Simulation summary

Compound & Case & Functional & Remark & Zr 3d5/2 core-level binding energy (CLBE, from the surface's pre-adsorption vacuum level, aligned to one measured peak) [eV] \\
\hline
bare Si(100), with buckled dimers (p(2×2)) & Zr atom (bonded to 4 N, and to 2 Si of the surface) of intact adsorbed Zr(NEtMe)4, coverage 0.42 per nm² & HSE06 ΔSCF on r2SCAN+rVV10 geometries & its lab check passed, but had no case like this; partly dissociated, with a bond stretched by over 18%; its calibration, in a metal, may not carry over; less sure, as electrons probably drifted into a level that the hole pulls down; less sure for a transition metal in a compound & 185.89 \\
amorphous InGaZnO4 with 6.9 OH groups/nm² & Zr atom (in Cl2Zr; bonded to 2 Cl, and to 3 O of the surface) of the adsorbed product of the step O-H* + O-ZrCl3* → (O)2ZrCl2* + HCl (earlier: ZrCl4 binds at O-H and loses Cl as HCl), adsorbed at an areal density of 0.86/nm² & PBEsol ΔSCF on r2SCAN+rVV10 geometries & its lab check passed, but had no case like this; one small patch, and a learned potential made the glass; the surface is metastable, as it has a lower form; its calibration, in a metal, may not carry over; the product may have lower forms; less sure for a transition metal in a compound & 185.54 \\
bare m-ZrO2(-111) surface & surface Zr atom (bonded to 5 O, and to O of the adsorbate; 1.1 Å below the adsorbate-free surface's top heavy atom) beside intact adsorbed EtCOOH, adsorbed at an areal density of 0.75/nm² & PBEsol ΔSCF on r2SCAN+rVV10 geometries & its lab check passed, but had no case like this; its calibration, in a metal, may not carry over; at best metastable, as a reacted form is lower; a bond of the surface opens; less sure for a transition metal in a compound & 186.32 \\
hydroxyl-covered monoclinic HfO2(-111) with OH densities of 2.3 nm⁻² (terminal) and 2.3 nm⁻² (bridging) & Zr atom (in C9H17N2Zr; bonded to 2 N and 5 C, and to 2 O of the surface) of the adsorbed product of the step O-H* + ZrCp(NMe2)3 → O-Zr(C5H5)(NMe2)2* + HNMe2, adsorbed at an areal density of 0.76/nm² & HSE06 ΔSCF on r2SCAN+rVV10 geometries & its lab check passed, but had no case like this; its calibration, in a metal, may not carry over; the product may have lower forms; less sure for a transition metal in a compound & 186.07 \\
hydroxylated α-Al2O3(0001), with 5.1 terminal OH and 5.1 bridging OH per nm² & Zr atom (in C9H17N2Zr; bonded to 2 N and 5 C, and to O of the surface) of the adsorbed product of the step O-H* + ZrCp(NMe2)3 → O-Zr(C5H5)(NMe2)2* + HNMe2, coverage 0.73 per nm² & PBEsol ΔSCF on r2SCAN+rVV10 geometries & its lab check passed, but had no case like this; its calibration, in a metal, may not carry over; the product may have lower forms; less sure for a transition metal in a compound & 186.53 \\
α-cristobalite SiO2(101) with 4.9 single silanols per nm² & Zr atom (bonded to 4 O, and to O of the surface) of intact adsorbed Zr(OiPr)4, coverage 0.61 per nm² & r2SCAN ΔSCF on r2SCAN+rVV10 geometries & its lab check passed, but had no case like this; its calibration, in a metal, may not carry over; at best metastable, as a reacted form is lower; less sure for a transition metal in a compound & 186.57 \\
dimerized (100) face of Si0.5Ge0.5, each dimer carrying OH on its silicon atom and H on its germanium atom, with the OH groups zigzagging from side to side along the row & Zr atom (in C11H24N3Zr; bonded to 3 N and 5 C, and to O of the surface) of reacted ZrCp(NMe2)3 (turned into C11H24N3Zr (with H from the slab, on O)), adsorbed at an areal density of 0.82/nm² & HSE06 ΔSCF on r2SCAN+rVV10 geometries & its lab check passed, but had no case like this; one random arrangement of the alloy; its calibration, in a metal, may not carry over; other products may be lower; less sure, as electrons probably drifted into a level that the hole pulls down; less sure for a transition metal in a compound & 185.14 \\